Computed values

formula & space group & system & method & result \\
\hline
SrZn & R-3m & - & DFT-LDA & volume per atom 31.2 Å3/atom \\
Al$_{2}$BAs$_{3}$ & I$\bar{4}$m2 & 4 GPa & r2SCAN meta-GGA & volume strain ε$_{V}$ -4.056 % \\